compound; symmetry; method; shear modulus [GPa]; E [GPa]; Poisson coefficient; theoretical density [g cm⁻³]; incompressibility K [GPa]; universal anisotropy index A^U
La6ScSe8; Fm-3m, no. 225; r2SCAN+rVV10; 33.8; 86.8; 0.28; 5.74; 67.1; 2.2